First-principles data

Formula	Space group	System	Theory	Remark	Result
m-HfO2	-	point defect Si(i)	DFT (r2SCAN)	-	r_min(Si–O), charge state q = +4 1.71 Å; r_min(Si–O), charge state q = +2 1.68 Å; r_min(Si–O), charge state q = 0 1.81 Å
a-MoO3 surface (4.1 OH nm⁻²) representing the native oxide of molybdenum	-	reaction O-H* + Hf(NMe2)4 → O-Hf(NMe2)3* + HNMe2 (Hf(NMe2)4 = tetrakis(dimethylamido)hafnium), 1.46 nm² periodic slab, gas held at 10 Pa	transition-state theory on r2SCAN+rVV10	not checked against measurements; a structure isn't fully relaxed; an upper limit; its electronic state is in doubt; one patch of a glass that a learned potential made; the path was followed in a higher electronic state	EA (Arrhenius) for volatile product desorption at 250 °C 1.31 eV; log10 of the pre-exponential factor for product desorption in s⁻¹ at 250 °C 18.8; log10[k_des(product) (s⁻¹)] at 250 °C 6.2
low-k organosilicate glass (SiCOH) with a 2:3 CH3:Si ratio (Si27C18O45H54 supercell)	-	reaction Si-CH3 + NH3 → Si-NH2 + CH4 of one molecule with one Si-CH3 bond, attack on Si bonded to 3 O and 1 C, cleaving one 1.83 Å bond to C that carries 3 H and 1 Si, at 110°, 110° and 113° to that bond, site chosen for low TS energy	PBE0-D3(BJ) on r2SCAN+rVV10 geometries	the same calculation in r2SCAN+rVV10 missed its lab check on reaction energies; the glass is a bond-switching model	reaction energy E_rxn (w.r.t. the isolated molecule and bare glass, by-product outgassed, negative if downhill) -0.66 eV
gaseous GaCl(NH2)⁻	-	singlet, anion of: amidochlorogallium	ωB97X-D3(BJ)	-	net Hirshfeld charge on the Ga atom -0.14 e; net Hirshfeld charge on the Cl atom -0.50 e; Hirshfeld charge of the amido ligand -0.36 e
Ru(0001)-(2×2) with 0.25 ML of O in hcp sites	-	Zr atom (bonded to 4 Cl, and to O and Ru of the surface) of intact adsorbed ZrCl4, surface coverage 0.99 nm⁻²	r2SCAN ΔSCF on r2SCAN+rVV10 geometries	not checked against measurements; less sure for a transition metal in a compound	Zr 3d5/2 binding energy shift relative to Zr bonded to 4 Cl in gas-phase ZrCl4, with the work function of the adsorbate-free surface added -3.20 eV; initial-state contribution to ΔCEBE(Zr 3d5/2) w.r.t. Zr bonded to 4 Cl in an isolated ZrCl4 molecule, with the work function φ of the adsorbate-free slab added -0.09 eV; core-hole screening part of ΔEB(Zr 3d5/2) relative to Zr coordinated by 4 Cl in ZrCl4(g), with the adsorbate-free work function Φ added -3.11 eV
bare wurtzite ZnO(10-10)	-	ordered monolayer of the thiol C4H10S (R-SH → RS* + H*, R = butyl, H* on a surface anion), 2.98 molecules per square nanometre, with 1 in the computational cell	rev-vdW-DF2	-	number of gauche defects in the tails 0 per cell; mean number of adsorbate–substrate bonds 2 per molecule; average adsorbate–substrate bond length d(S–Zn) 2.40 Å
sinoite (Si2N2O)	-	C(N)-H(i) associate, charge -1, spin 1/2, about C1 symmetry, nucleus: Si with 1 O at 1.64 Å, 3 N at 1.74 to 1.84 Å and 1 H at 1.80 Å, 1.8 Å from the atom with the most spin	hybrid DFT (HSE06)	this charge is never the stable one; the isotropic part lacks core polarization	weakest principal silicon-29 hyperfine coupling -53.2 MHz; middle principal silicon-29 HFC value by magnitude -53.7 MHz; ²⁹Si HF tensor principal value Aii (largest in magnitude) -93.1 MHz
low-density amorphous structure of InGaZnO4 at 5.53 grams per cubic centimetre	-	O atom (bonded to 1 In, 1 Ga and 1 Zn; 3.11 Å from the defect) at an O vacancy holding one H (charge -1; as H on metal; the missing O was bonded to 1 In, 1 Ga and 2 Zn; nearest metals Ga at 1.9 Å, Zn at 2.0 Å, In at 2.2 Å, Zn at 2.7 Å and Ga at 3.5 Å)	HSE06 on r2SCAN geometries	such values missed their lab check; a learned potential made the glass; it may ionize in a larger cell; metals trap two of the electrons, and in HSE06 such forms are almost never as stable as charge +1	¹⁷O QCC (C_Q) 5.39 MHz
Si(100)-(2×1) with two H atoms per dimer, one at each end	-	C atom (in C3H7Cl2Si; bonded to 2 H and 2 C) of the adsorbed product of the step Si-H* + Si(nPr)Cl3 → Si-Si(nPr)Cl2* + HCl, surface coverage 0.85 nm⁻²	HSE06 ΔSCF on r2SCAN+rVV10 geometries	not checked against measurements; the product may have lower forms	core-level C 1s binding-energy shift (relative to C bonded to 2 H and 2 C in gaseous Si(nPr)Cl3) -1.53 eV
quartz (SiO2)	P3_221, trigonal	point defect As(Si), net spin moment: 1 μB for charge 0, 0 μB for charge -1	r2SCAN + one-dimensional multiphonon theory with HSE06 coupling	one charge is never the lowest (negative U); such values missed their lab check badly, and real capture can be far faster	direct multiphonon-emission cross section for conduction-band electron capture at room temperature, q = 0 5.4e-17 cm²
5-atom Mo cluster on TiN(111) terminated by a complete O layer at the positions of the next N layer	-	best structure from the search, no reaction with the substrate	r2SCAN+rVV10	this method missed its lab check; an idealized termination	energy per atom to break the cluster up completely into isolated adatoms on the surface 0.81 eV; energy cost of splitting off one atom as an isolated adatom 1.34 eV; energy per metal atom referenced to the bulk phase of the metal 2.53 eV; cluster binding energy per atom with respect to atoms in vacuum (> 0 if bound) 3.46 eV; fragmentation energy into adsorbed clusters of 3 and 2 atoms 2.53 eV
non-crystalline In–Ga–Zn oxide with [In]:[Ga]:[Zn] = 2:1:1	-	O atom (bonded to 2 In and 1 Zn at 1.94 to 2.11 Å), sample 4, generated by quenching, no defect introduced	LAK on r2SCAN geometries	such values missed their lab check; a learned potential made the glass	¹⁷O QCC (C_Q) -5.01 MHz
H⁺ release from aqueous [Ag(C6H5N3)(H2O)3]⁺ yielding dissolved [Ag(C6H4N3)(H2O)] plus 2 H2O	-	ligand, in any protonation state: benzotriazole	ωB97M-V/SMD//B3LYP-D4 with 12 explicit outer waters plus a DLPNO-CCSD(T) correction found without them	the same calculation in ωB97M-V/SMD missed its lab check; the method's mean absolute error on like measurements is 1.9 log units	acid dissociation exponent at 25 °C 3.4
tetragonal (P42/nmc) ZrO2 with Al on 9.38% of the cation sites and V on 9.38% of the cation sites	-	stress-free, one quasi-random Zr26Al3V3O64 cell	r2SCAN+rVV10	this method missed its lab check; the tetragonal cell is distorted, and is tetragonal only on average; the cell is held, and may deform if free; linear only in small fields	mean static relative permittivity at constant strain 37.7; ε_min^S (static, smallest principal value) 19.5; intermediate principal static dielectric constant (strain-clamped) 41.1; highest principal component of the static clamped-strain permittivity 52.4
MoCl3(ads) on Mo(111)	-	-	rev-vdW-DF2	some starts fell apart, so it may be short-lived	minimum Mo-Mo bond length between adsorbate and surface 2.52 Å; shortest Cl–Mo bond length between adsorbate and surface 2.39 Å; r_max(Mo–Cl), adsorbate-internal bonds 2.57 Å
the second transition state in the aqueous cleavage of the Si-O bond of Si(OH)3-OH by NH2OH (by its O)	-	3 further explicit waters, etchant at 1 mol/L, associative path; at this point: H transfer	B3LYP-D4/C-PCM	-	Si-O bond distance (bond to the leaving group) 1.866 Å; absolute value of the imaginary frequency 816 cm^-1
an intermediate of the gas-phase ligand exchange Co(tmeda)Cl2 + BH3 → CoH(tmeda)Cl + BH2Cl	-	quartet, with both the old and the new bonds; tmeda: tetramethylethylenediamine	PW6B95-D3(BJ)//ωB97X-D3(BJ)	not checked against measurements	enthalpy at 298 K with respect to the infinitely separated reactants -81.5 kJ/mol
non-crystalline In–Ga–Zn oxide with [In]:[Ga]:[Zn] = 1:2:1	-	O atom (bonded to 2 In and 2 Ga; 2.53 Å from the defect) at interstitial H (charge -1; as H on metal; nearest metals Zn at 1.6 Å, Ga at 1.8 Å, In at 3.1 Å, Ga at 3.2 Å and Ga at 3.2 Å)	DFT (r2SCAN)	such values missed their lab check; a learned potential made the glass; usually not the lowest form at this charge	¹⁷O QCC (C_Q) 3.72 MHz; ηQ 0.78
splitting of CCHCHCHCCHCHC* into CHCHCHC* and CCHCHC* on the (111) face of rhodium with preadsorbed nitrogen at 4.0 × 10¹⁴ cm⁻²	-	A = 1.01 nm²	harmonic transition-state theory on optB88-vdW//rev-vdW-DF2	the same calculation in rev-vdW-DF2 missed its lab check on clean surfaces' barriers; the layer rearranges into a higher form than its reference, and a lower one may exist	log₁₀ of the forward rate constant kf (s⁻¹) at 200 °C -0.6; log₁₀ of the forward rate constant kf (s⁻¹) at 300 °C 1.9; log₁₀ of the forward rate constant kf (s⁻¹) at 400 °C 3.6; log10 of the backward rate constant in site⁻¹ s⁻¹ at 300 °C and unit coverages 4.8
the gas-phase reaction [AlCl2(NEt2)]2 → 2 AlCl2(NEt2)	-	-	a collision-limit estimate on ωB97M(2)//PBE0-D3(BJ)	not checked against measurements	upper-limit estimate of log10(k∞ / s⁻¹) at T = 200 °C -9.0; upper-limit estimate of log10(k∞ / s⁻¹) at T = 300 °C -3.8; upper-limit estimate of log10(k∞ / s⁻¹) at T = 400 °C -0.2
a free-standing (110) film of 5 cation layers cut from cubic (fluorite, Fm-3m) CeO2	-	bare	one-shot HSE06 on r2SCAN+rVV10 orbitals and geometries	not checked against measurements; the k-mesh can miss a band edge	mean IE of the two faces 5.60 eV
Pca2₁ HfO2 with 6.25% Ce on the cation sites	-	ε = 0% (biaxial), (111) film, Hf30Ce2O64 SQS supercell, uniform P reversal, spacer and polar layers trading places	r2SCAN+rVV10	this method missed its lab check; another path to the same state is lower; real films switch at far lower fields	intrinsic Ec from the steepest slope of the path (forward) 15.4 MV/cm; intrinsic coercive field from the maximum slope of the switching path, backward 15.4 MV/cm
AlMe3 adsorbed on bare Ge(100), with buckled dimers (p(2×2))	-	adsorbed as the whole molecule, 0.78 per square nanometre	r2SCAN+rVV10	at best metastable, as a reacted form is lower in r2SCAN+rVV10	adsorbate net charge from Bader analysis 0.28 e; adsorbate-induced shift of the vacuum level -0.38 eV
clean (110) surface of tungsten	-	reaction MoO2Cl2 → MoOCl2* + O* at a full inhibitor layer of butylphosphonic acid (bound by BuPO3H2 → PC4H10O3* + ½ H2; 5.4 per nm²), 1.48 nm² periodic slab, gas held at 10 Pa	transition-state theory on optB88-vdW//r2SCAN+rVV10	not checked against measurements; a higher saddle may lie on the way; from a constrained structure, not a true saddle; other bonds change too; the adsorbed precursor is ionized, so this holds only at about one per cell; the inhibitors move aside, over an unknown barrier; the top may be a constrained point on the way into the layer; with estimated vibrations	Arrhenius activation energy of the surface reaction starting from the adsorbed state at 400 °C 2.15 eV; log10[k(400 °C)/s⁻¹] for the adsorbed precursor state reacting -4.1; log10(r_fwd / s⁻¹) per site at 400 °C, reverse reaction neglected -9.0